First-principles data

When the Ir-Ni-Cu compound IrNiCu<sub>2</sub> (P3m1, #156) is calculated with PET-OMat-S (machine-learned potential), the Voigt–Reuss–Hill shear modulus is 76.78 GPa, the Young's modulus E in the Hill approximation is 203.1 GPa, the single-crystal elastic constant C11 is 332.1 GPa, the single-crystal elastic constant C12 is 158.7 GPa, the single-crystal elastic constant C13 is 113.6 GPa and the single-crystal elastic constant C33 is 295.5 GPa.
We ran r²SCAN+rVV10 on ordered W<sub>0.5</sub>Mo<sub>0.5</sub>S<sub>2</sub> (P-6m2, #187) and found that its Voigt–Reuss–Hill shear modulus is 41.41 GPa, its Young's modulus E in the Hill approximation is 100.7 GPa, its single-crystal elastic constant C11 is 244.0 GPa, its single-crystal elastic constant C12 is 60.32 GPa, its single-crystal elastic constant C13 is 10.14 GPa and its single-crystal elastic constant C33 is 48.65 GPa.
We ran Stillinger-Weber (force field) on ordered HgTe<sub>0.25</sub>S<sub>0.25</sub>Se<sub>0.5</sub> (P3m1, #156) (superlattice with 1/1 periodicity) and found that its Voigt–Reuss–Hill shear modulus is 17.23 GPa, its Young's modulus E in the Hill approximation is 46.44 GPa, its single-crystal elastic constant C11 is 72.56 GPa, its single-crystal elastic constant C12 is 39.98 GPa, its single-crystal elastic constant C13 is 37.76 GPa and its single-crystal elastic constant C33 is 82.27 GPa.
We ran PET-OMat-S (machine-learned potential) on the Nb-Mo-Ni compound NbMoNi<sub>6</sub> (P2<sub>1</sub>/m, #11) (superlattice with 2/2 periodicity) and found that its Voigt–Reuss–Hill shear modulus is 88.33 GPa, its Young's modulus E in the Hill approximation is 233.6 GPa, its isotropic Poisson ratio (VRH) is 0.322, its isotropic aggregate V<sub>P</sub> is 6.017 km s⁻¹, its shear sound speed (polycrystalline) is 3.082 km s⁻¹ and its elastic Debye temperature θ<sub>D</sub> is 448.0 K.
We ran PET-MAD-S 1.6 (machine-learned potential) on ordered In<sub>0.5</sub>Ga<sub>0.5</sub>P<sub>0.5</sub>Sb<sub>0.25</sub>As<sub>0.25</sub> (P3m1, #156) (superlattice with 1/1 periodicity) and found that its Voigt–Reuss–Hill shear modulus is 29.43 GPa, its Young's modulus E in the Hill approximation is 75.60 GPa, its single-crystal elastic constant C11 is 95.93 GPa, its single-crystal elastic constant C12 is 39.81 GPa, its single-crystal elastic constant C13 is 31.43 GPa and its single-crystal elastic constant C33 is 131.9 GPa.
When the Ta-W-Mo compound TaWMo<sub>4</sub> (Cmme, #67) (superlattice with 2/2 periodicity) is calculated with PET-MAD-S 1.6 (machine-learned potential), the Voigt–Reuss–Hill shear modulus is 97.14 GPa, the Young's modulus E in the Hill approximation is 247.9 GPa, the isotropic Poisson ratio (VRH) is 0.276, the isotropic aggregate V<sub>P</sub> is 4.945 km s⁻¹, the shear sound speed (polycrystalline) is 2.750 km s⁻¹ and the elastic Debye temperature θ<sub>D</sub> is 360.9 K.
When the lutetium yttrium oxide LuYO<sub>3</sub> (P3m1, #156) is calculated with MACE-MPA-0 (machine-learned potential), the Voigt–Reuss–Hill shear modulus is 49.02 GPa, the Young's modulus E in the Hill approximation is 133.1 GPa, the single-crystal elastic constant C11 is 263.8 GPa, the single-crystal elastic constant C12 is 148.3 GPa, the single-crystal elastic constant C13 is 104.1 GPa and the single-crystal elastic constant C33 is 191.8 GPa.
When the tantalum niobium carbide TaNbC (P3m1, #156) is calculated with PET-OMat-S (machine-learned potential), the Voigt–Reuss–Hill shear modulus is 100.7 GPa, the Young's modulus E in the Hill approximation is 262.0 GPa, the single-crystal elastic constant C11 is 401.1 GPa, the single-crystal elastic constant C12 is 111.4 GPa, the single-crystal elastic constant C13 is 133.2 GPa and the single-crystal elastic constant C33 is 423.2 GPa.
We ran SevenNet-0 (machine-learned potential) on the manganese aluminum silicide MnAlSi (P4/nmm, #129) and found that its Voigt–Reuss–Hill shear modulus is 22.71 GPa, its Young's modulus E in the Hill approximation is 64.47 GPa, its single-crystal elastic constant C11 is 160.4 GPa, its single-crystal elastic constant C12 is 82.70 GPa, its single-crystal elastic constant C13 is 134.6 GPa and its single-crystal elastic constant C33 is 294.1 GPa.
We ran MACE-MPA-0 (machine-learned potential) on the platinum nickel silicide PtNiSi (F-43m, #216) and found that its Voigt–Reuss–Hill shear modulus is 50.81 GPa, its Young's modulus E in the Hill approximation is 138.9 GPa, its single-crystal elastic constant C11 is 238.5 GPa, its single-crystal elastic constant C12 is 140.8 GPa, its single-crystal elastic constant C44 is 52.18 GPa and its frequency of the highest optical mode at Γ in the computed cell is 314.0 cm⁻¹.
We ran MACE-MPA-0 (machine-learned potential) on ZnHfO3 (R-3c) and found that its Voigt–Reuss–Hill shear modulus is 86.80 GPa, its Young's modulus E in the Hill approximation is 225.4 GPa, its single-crystal elastic constant C11 is 348.5 GPa, its single-crystal elastic constant C12 is 169.2 GPa, its single-crystal elastic constant C13 is 122.6 GPa and its single-crystal elastic constant C33 is 219.7 GPa.
When the titanium niobium tantalum silicide TiNbTa<sub>2</sub>Si<sub>8</sub> (C222, #21) (superlattice with 1/1 periodicity) is calculated with PET-OMAD-S (machine-learned potential), the Voigt–Reuss–Hill shear modulus is 119.0 GPa and the Young's modulus E in the Hill approximation is 287.2 GPa.